Calculated properties

ordered CaAuP<sub>0.5</sub>Sb<sub>0.5</sub> (P3m1), neutral calcium monovacancy (site 2 of 2), supercell size: 24 atoms by DFT (r2SCAN) → mean outward displacement of first-shell atoms from the defect site -0.132 Å, maximum host-atom displacement 1.705 Å
ordered Sn<sub>0.0625</sub>Si<sub>0.4375</sub>Ge<sub>0.5</sub> (P3m1) by DFT (r2SCAN) → heat of formation 0.1 eV/atom
ordered In<sub>0.2</sub>Ga<sub>0.8</sub>P<sub>0.4</sub>As<sub>0.6</sub> (I-4m2), neutral lithium at an interstitial site, vs. pure elements, 50 atoms/cell by DFT-PBEsol (remark: doubtful) → defect formation enthalpy ΔH<sub>f</sub> 0.0 eV
IrPd<sub>2</sub>Zn<sub>5</sub> (I4/mmm) by DFT-PBEsol (remark: without LO-TO splitting) → maximum zone-center phonon frequency (no LO-TO splitting) 232 cm^-1